Simulation summary

bare TiSi₂(001) in the C54 phase, acetic acid adsorbed, A = 1.57 nm² per cell | r²SCAN+rVV10 (remark: includes a rearrangement of the surface; the slab has a lower form) | change in the cell's dipole moment on adsorption (positive if its positive end points outward) 0.26 e Å | change in work function on adsorption -0.31 eV | zero-point correction to the adsorption energy 0.04 eV | harmonic entropy of adsorption (250 °C, 1 bar) -221 J/(mol K)
a-HfO₂ with OH coverage of 6.7 nm⁻², surface O atom (bonded to H and Hf, and to Hf of the adsorbate; 1.5 Å below the adsorbate-free surface's top heavy atom) beside the adsorbed product of the step O-H* + HfCl4 → O-HfCl3* + HCl, surface concentration Γ = 0.84 nm⁻² | r²SCAN on r²SCAN+rVV10 geometries (remark: one small patch, and a learned potential made the glass; the product may have lower forms) | Bader charge of O (ground state) -1.35 e | Bader charge of O (with the core hole, counting its charge) -0.84 e
reaction Ru(C2H4)Cp(CO)2* → RuCp(CO)2* + C2H4* on Ru(10-11) | harmonic transition-state theory on optB88-vdW//rev-vdW-DF2 (remark: the same calculation in rev-vdW-DF2 missed its lab check on barriers; a ligand is bound by another atom than usual; DFT didn't follow the whole path) | log10 of the forward rate constant in s⁻¹ (200 °C) 6.4 | log10 of the forward rate constant in s⁻¹ (300 °C) 7.5 | log10 of the forward rate constant in s⁻¹ (400 °C) 8.3
amorphous SiO₂ with 4.1×10¹⁴ OH/cm², isopropoxodimethylaluminium adsorbed on a full inhibitor layer of acetic acid (bound by AcOH + OH* → C2H3O2* + H2O; 3.4 per nm²), A = 1.45 nm² per cell | transition-state theory on HSE06-D3(BJ)//r²SCAN+rVV10 (remark: not checked against measurements; one patch of a glass that a learned potential made; the slab has a lower form; with estimated vibrations) | Arrhenius activation energy of molecular desorption (250 °C) 1.36 eV | log10 of the rate constant of molecular desorption in s⁻¹ (150 °C) 4.5 | log10 of the rate constant of molecular desorption in s⁻¹ (250 °C) 7.6 | log10 of the rate constant of molecular desorption in s⁻¹ (350 °C) 9.7
gas-phase insertion Co(tmeda)Cl2 + SiH2 → Co(SiH2Cl)(tmeda)Cl, tmeda: tetramethylethylenediamine | ωB97M-V//ωB97X-D3(BJ) (remark: this method missed its lab check on transition metals' reaction enthalpies) | reaction enthalpy at 298 K -184.0 kJ/mol | Gibbs energy of reaction at 100 °C and 1 bar -124.7 kJ/mol | Gibbs energy of reaction at 200 °C and 1 bar -108.3 kJ/mol | Gibbs energy of reaction at 300 °C and 1 bar -91.8 kJ/mol | Gibbs energy of reaction at 400 °C and 1 bar -75.4 kJ/mol
amorphous InGaZnO4, Ga atom (neighbours O at 1.85, 1.85, 1.87 and 1.87 Å; nearest metal Ga at 3.03 Å; 3.84 Å from the defect) at interstitial H (charge +1; as a hydroxyl; nearest metals Zn at 2.2 Å, Zn at 2.4 Å, In at 2.5 Å, Ga at 2.7 Å and Ga at 2.8 Å) | r²SCAN (remark: not checked against measurements; a learned potential made the glass; without the cell's charged background, about 0.2 eV higher per unit of positive charge; with the core hole its sign may differ) | initial-state Ga 1s binding-energy shift (relative to its element's mean in the defect-free film) 0.33 eV | initial-state Ga 1s binding-energy shift (relative to the same atom without the defect) 0.40 eV
H-passivated Si(100)-2×1 with each dimer atom bonded to one H, reaction Si-H* + HfI4 → Si-I* + HfHI3, at a gas pressure of 10 Pa, in a 1.18 nm² simulation cell | transition-state theory on r²SCAN+rVV10 (remark: this method missed its lab check on sticking probabilities) | log10 of the net rate per site in s⁻¹, ignoring competing reactions (150 °C) -8.9 | log10 of the net rate per site in s⁻¹, ignoring competing reactions (250 °C) -7.5 | log10 of the net rate per site in s⁻¹, ignoring competing reactions (350 °C) -6.6 | log10 of the net rate per site in s⁻¹, ignoring competing reactions (450 °C) -5.8
Ga-doped polar orthorhombic ZrO₂ (Pca2₁) with Ga on 6.25% of cation sites and charge-compensating vacancies on 1.56% of O sites, (001) film, in-plane biaxial strain -2%, a single quasi-random Zr₃₀Ga₂O₆₃ configuration | r²SCAN+rVV10 | effective coordination number of Ga 5.2 | mean bond length of Ga 1.963 Å | effective coordination number of Zr 6.7 | mean bond length of Zr 2.127 Å | effective coordination number of O 3.4 | mean bond length of O 2.116 Å
2×2-reconstructed GaN(0001) surface with N adatoms and H coverage, reaction In(CH3)3(g) + H* → In(CH3)2* + CH4(g) (exchange with a surface group; the molecule's C atom bonds to the surface group's H atom, and the rest of the molecule stays on the surface) at a surface N adatom, A = 1.05 nm² per surface cell | r²SCAN+rVV10 | zero-point correction to the activation barrier (from the adsorbed state) -0.10 eV | zero-point correction to the transition-state energy (relative to the separated reactants) -0.09 eV | zero-point correction to the adsorption energy before reaction 0.01 eV | zero-point correction to the reaction energy (from the separated reactants to the separated products) 0.00 eV
TaB₂ (tantalum diboride) in P6/mmm, aluminum diffusion by exchange with a vacancy, substitutional on the Ta site, paired with V_Ta | PBEsol on r²SCAN geometries (remark: the same calculation in r2SCAN missed its lab check) | activation energy of diffusion at a fixed vacancy concentration 5.46 eV
bare (111) face of copper, reaction C6H9* + H2O → hexyne + OH* at a full inhibitor layer of 3-hexyne (bound by hexyne → C6H9* + ½ H2; 2.7 per nm²), at a gas pressure of 10 Pa, in a 1.48 nm² simulation cell | transition-state theory on r²SCAN+rVV10 (remark: this method missed its lab check on layers' densities and losses; a higher saddle may lie on the way; the loss may only thin the layer) | log10 of the net rate per site in s⁻¹, ignoring competing reactions (150 °C) -1.9 | log10 of the net rate per site in s⁻¹, ignoring competing reactions (250 °C) -1.1 | log10 of the net rate per site in s⁻¹, ignoring competing reactions (350 °C) -0.8 | log10 of the net rate per site in s⁻¹, ignoring competing reactions (450 °C) -0.6
Sc substituting for one Mo atom at a depth of 1.1 Å in Si-terminated tetragonal MoSi₂(112) | r²SCAN+rVV10 on rescaled rev-vdW-DF2 geometries (remark: the same calculation in rev-vdW-DF2 missed its lab check on pure metals) | substitution energy (Sc taken from solid Sc, Mo returned to solid Mo) 0.67 eV | segregation energy (from the like site 5.0 Å deep, negative if this site is favored) -1.05 eV
Ti₅Si₃ (pentatitanium trisilicide) in P6₃/mcm, gold diffusion by exchange with a vacancy, substitutional on the Ti site, paired with V_Ti | RPBE on r²SCAN geometries (remark: not checked against measurements) | solute-vacancy binding energy (positive if they attract) 0.24 eV
substrate-free ZrO₂ film 8 cation layers thick, cut parallel to the (100) plane of the cubic Fm-3m crystal, no adsorbates, symmetry imposed | r²SCAN+rVV10 (remark: the same calculation in HSE06 missed its lab check; keeps its phase only while its symmetry is held; the k-mesh can miss a band edge) | ionisation energy (from the bulk band edge, mean of both faces) 7.91 eV
Mo(110), with half a layer of O in threefold hollows (2×1), B atom (in BCl2; bonded to 2 Cl, and to O of the surface) of reacted BCl3 (split into BCl2 (on Mo and O) and Cl (on Mo)), coverage 0.89 per nm² | r²SCAN on r²SCAN+rVV10 geometries (remark: other products may be lower) | Bader charge of B (ground state) 2.17 e | Bader charge of B (with the core hole, counting its charge) 1.04 e | adsorbate's gain of Bader electrons with the core hole (which overstates the charge transfer) 1.15
cyclo[SiSiSi](ads) on Rh(111) | rev-vdW-DF2 (remark: this method missed its lab check; an adsorbate's atoms are at most weakly bonded to each other) | formation energy (against SiH4(g) and H2(g)) -4.31 eV
Pt in Fm-3m, in shear on (001) along [110], other stresses relaxed | r²SCAN (remark: a lower, probably false magnetic state was set aside) | distance between the Pt-Pt neighbours that the load stretches most (at 0% shear strain) 2.786 Å | distance between the Pt-Pt neighbours that the load stretches most (at 1.4% shear strain) 2.800 Å | distance between the Pt-Pt neighbours that the load stretches most (at 3.5% shear strain) 2.825 Å
rutile TiO2 with 6 Hf for Ti in 8 formula units, one quasi-random cell, stress-free, space group Cm, the ideal rutile cell's axes a ≤ b | LDA (remark: the same calculation in PBEsol on the r2SCAN+rVV10 structure missed its lab check) | optical permittivity along a 5.13 | optical permittivity along b 5.13 | optical permittivity along c 5.85
NiCl2(10-14), reaction Ni* + Cl* + Hacac(g) → Ni(acac)* + HCl(g) at a top Ni atom (originally bonded to 5 Cl), 1.44 nm² cell | HSE06-D3(BJ)//r²SCAN+rVV10 (remark: not checked against measurements) | reaction energy of the ligand's uptake 0.29 eV
a-In–Ga–Zn–O with cation ratio In:Ga:Zn = 5:1:6, O atom (bonded to 1 In, 1 Ga and 1 Zn at 1.84 to 2.14 Å), defect-free, melt-quenched sample 4 | r²SCAN with semicore states (remark: such values missed their lab check; a learned potential made the glass) | quadrupole coupling C_Q of ¹⁷O -4.78 MHz
amorphous In-Ga mixed oxide with a molar In-to-Ga ratio of 1:1, O atom (bonded to 4 In; 3.67 Å from the defect) at interstitial H (charge +1; as a hydroxyl; nearest metals In at 2.7 Å, In at 2.7 Å, In at 2.9 Å, Ga at 2.9 Å and In at 3.0 Å) | LAK on r²SCAN geometries (remark: such values missed their lab check; a learned potential made the glass) | quadrupole coupling C_Q of ¹⁷O -1.72 MHz
β-Si3N4(0001) with 6.0 NH2 and 6.0 NH per nm², C atom (bonded to 3 H and Zn; one of 2 alike) of intact adsorbed ZnMe2, coverage 0.67 per nm² | r²SCAN+rVV10 | shortest bond length C-H 1.09 Å | longest bond length C-H 1.10 Å | bond length C-Zn 1.96 Å | height above the adsorbate-free surface's top heavy atom 2.4 Å
the gas-phase ion-pair formation e⁻ + TeO2Br → TeOBr⁺ + O⁻ + e⁻ | r²SCAN-D4//ωB97X-D3(BJ) (remark: not checked against measurements) | thermochemical threshold energy at 0 K 10.18 eV
TiN (titanium(III) nitride) in Fm3̄m, lithium diffusion by exchange with a vacancy, Ti sublattice, paired with V_Ti, rich limits at the elemental references or the onset of spontaneous vacancy formation, other compounds not considered | RPBE on r²SCAN geometries (remark: the same calculation in r2SCAN missed its lab check; diffusion in real samples may be far faster) | activation energy of diffusion with equilibrium vacancies (Ti-rich) 4.86 eV | activation energy of diffusion with equilibrium vacancies (N-rich) 3.09 eV